Calculated properties

Ta₃VO₁₀ (#1)
functional: PBEsol
longitudinal speed of sound in a polycrystal: 5.286 km/s
transverse speed of sound in a polycrystal: 2.966 km/s
elastic Debye temperature: 435.1 K

Mg₂AgSb (#225)
functional: PBEsol
longitudinal speed of sound in a polycrystal: 3.954 km/s
transverse speed of sound in a polycrystal: 1.984 km/s
elastic Debye temperature: 240.6 K

Sc2SbAsSe6 (Pm)
functional: r2SCAN
longitudinal speed of sound in a polycrystal: 3.116 km/s
transverse speed of sound in a polycrystal: 1.731 km/s
elastic Debye temperature: 192.9 K

La₂Zr₂BiPb (#74)
functional: PBEsol
longitudinal speed of sound in a polycrystal: 3.424 km/s
transverse speed of sound in a polycrystal: 1.671 km/s
elastic Debye temperature: 182.9 K

AlGa₂BSb₃As (#6)
functional: SevenNet-l3i5 (machine-learned potential)
longitudinal speed of sound in a polycrystal: 3.914 km/s
transverse speed of sound in a polycrystal: 2.012 km/s
elastic Debye temperature: 229.3 K

LiYPtSi (F-43m)
functional: PET-OMat-S+D3(BJ) (machine-learned potential)
longitudinal speed of sound in a polycrystal: 4.630 km/s
transverse speed of sound in a polycrystal: 2.272 km/s
elastic Debye temperature: 300.7 K

Ta₂FeCoPt₄ (#65)
functional: PBEsol
longitudinal speed of sound in a polycrystal: 4.991 km/s
transverse speed of sound in a polycrystal: 2.721 km/s
elastic Debye temperature: 371.7 K

LiYRhBi (#216)
functional: PBEsol
longitudinal speed of sound in a polycrystal: 4.142 km/s
transverse speed of sound in a polycrystal: 2.243 km/s
elastic Debye temperature: 280.7 K

Al₇GaP₃As₄Sb (#6)
functional: PET-OMat-S+D3(BJ) (machine-learned potential)
longitudinal speed of sound in a polycrystal: 5.948 km/s
transverse speed of sound in a polycrystal: 3.321 km/s
elastic Debye temperature: 389.9 K

ScTaTiFe₃ (#139)
functional: PBEsol
longitudinal speed of sound in a polycrystal: 5.899 km/s
transverse speed of sound in a polycrystal: 3.198 km/s
elastic Debye temperature: 445.9 K

MoCoRh5In (Pmmm)
functional: PBEsol
longitudinal speed of sound in a polycrystal: 5.990 km/s
transverse speed of sound in a polycrystal: 3.331 km/s
elastic Debye temperature: 459.3 K

FeRuRhGe (#216)
functional: MACE-MPA-0 (machine-learned potential)
longitudinal speed of sound in a polycrystal: 5.870 km/s
transverse speed of sound in a polycrystal: 2.823 km/s
elastic Debye temperature: 394.4 K